| Compound | Space group | Case | Method | Result |
|---|---|---|---|---|
| GaCr3TiSe8 | R3m | - | r2SCAN and PBEsol+U | frequency ω of the strongest infrared-active mode 253 cm-1; maximum IR mode intensity 1174 km/mol; infrared intensity sum 2420 km/mol; highest longitudinal-optic (LO) polar mode frequency 326 cm-1 |
| LaMg2NbN4 | Pmn21 | electrons | r2SCAN+SOC | thermopower at 900 K for a doping level of 1e+18 cm⁻³ -616 μV/K; thermopower at 900 K for a doping level of 1e+19 cm⁻³ -419 μV/K; thermopower at 900 K for a doping level of 1e+20 cm⁻³ -233 μV/K; thermopower at 900 K for a doping level of 1e+21 cm⁻³ -116 μV/K |